When Hf4Sr3BaO12 [No. 123] (on the lattice of BaSr3Ti4O12) is calculated with GW (G0W0 from r2SCAN), the calculated E_gap is 5.79 eV.

When InAlGa2P3As [Pm] is calculated with DFT-PBEsol, the calculated E_gap is 1.03 eV.

We ran HSE12s on Al2AsBi [No. 122] and found that its calculated E_gap is 1.39 eV.

When ordered Mg0.25Hg0.75Te [No. 215] is calculated with HISS, the calculated E_gap is 1.06 eV.

When KHBr2 [No. 166] is calculated with TPSSh, the calculated E_gap is 5.60 eV.

When ZnRb2GeSe4 [No. 121] (-3% biaxial strain in the (100) plane) is calculated with hybrid DFT (HSE06), the calculated E_gap is 2.64 eV.

When Al3InP3As [No. 156] (on the lattice of GaAl3P3As) is calculated with DFT (r2SCAN), the calculated E_gap is 1.68 eV.

When W2Ta3 [No. 166] is calculated with DFT-PBEsol, the calculated E_gap is 0.00 eV.

We ran r2SCAN0+SOC on Ba4As2BrI [No. 166] and found that its calculated E_gap is 2.64 eV.

We ran WC on HfGeO4 [No. 65] and found that its calculated E_gap is 1.61 eV.

When PdBaGe3 [No. 107] (-3% uniaxial strain along [110]) is calculated with MS0, the calculated E_gap is 0.00 eV.

When LaH2I [R-3m] is calculated with rVV10, the calculated E_gap is 2.24 eV.

We ran WC on rock-salt MgO (+2.25% uniaxial strain along [111]) and found that its calculated E_gap is 4.40 eV. As measured, unstrained MgO (rocksalt, Fm-3m) has a band gap of 7.5 eV (approximate value).

We ran HISS on CoRhMnSi [No. 216] and found that its calculated E_gap is 0.00 eV.

We ran r2SCAN+SOC on Au4Ca2Ba2As3P [No. 8] and found that its calculated E_gap is 0.00 eV.

We ran DFT (r2SCAN) on PtAl2BaSi [No. 107] and found that its calculated E_gap is 0.00 eV.

We ran hybrid DFT (HSE06) on RbAlSi [P63/mmc] and found that its calculated E_gap is 0.77 eV.

When GaTi3C [No. 63] (-2.4% uniaxial strain along [001], other dimensions held) is calculated with r2SCAN+SOC, the calculated E_gap is 0.00 eV.

We ran hybrid DFT (HSE06) on Cu4CaP2 [No. 166] (on the lattice of CaCu4As2) and found that its calculated E_gap is 0.00 eV.

We ran HSE12+SOC on Mo5Lu [No. 123] (-0.5% uniaxial strain along [100]) and found that its calculated E_gap is 0.00 eV.

When GaAuI4 [No. 82] is calculated with DFT (r2SCAN), the calculated E_gap is 2.26 eV.

We ran DD-r2SCANH on GeS2 [No. 72] and found that its calculated E_gap is 3.78 eV. When GeS2 (phase not stated) is measured, the band gap is 3.4 eV.

We ran WC on Ca3La2 [R-3m] and found that its calculated E_gap is 0.00 eV.

We ran BEEF-vdW on Pd4Pt2Ge3 [Amm2] and found that its calculated E_gap is 0.00 eV.